DFT results

monoclinic hafnium oxide, As substitutional on O (As(O)), on the O site with 3 Hf neighbours at a mean 2.08 Å, net spin 1 μB at charge 0 and 0 μB at charge -1 by HISS + one-dimensional multiphonon theory with HSE06 coupling (remark: one charge is never the lowest (negative U); such values missed their lab check badly, and real capture can be far faster) => σn(T = 300 K) for direct multiphonon capture of an electron at a defect of charge 0 1.4e-20 cm²